## rutile GeO₂, Va_O, in its lowest form at each charge
HSE06 hybrid DFT results
remark: not checked against measurements
variation in defect formation energy with Fermi level at the top of the valence band, charge state +2, isotropic volume change of -1.5%: 74 meV
variation in defect formation energy with Fermi level at the top of the valence band, charge state +2, isotropic volume change of +1.5%: -93 meV
strain-induced shift in formation energy under -2% in-plane biaxial strain on (001), q = +2, EF = E_VBM: 29 meV
strain-induced shift in formation energy under +2% in-plane biaxial strain on (001), q = +2, EF = E_VBM: -202 meV
strain-induced shift in formation energy for charge state q = +2 with EF at the valence band maximum, uniaxial stress along [100], ε = -1%: -2 meV
strain-induced shift in formation energy for charge state q = +2 with EF at the valence band maximum, uniaxial stress along [100], ε = +1%: -32 meV

## symmetric [1-10] tilt grain boundary on the (112) plane of C11b MoSi₂ containing Cu in place of Si, 1.22 solute atoms per nm²
DFT (PBEsol) results
remark: not checked against measurements
minimum E_seg with respect to an equivalent bulk MoSi₂ site (negative if bound): -0.63 eV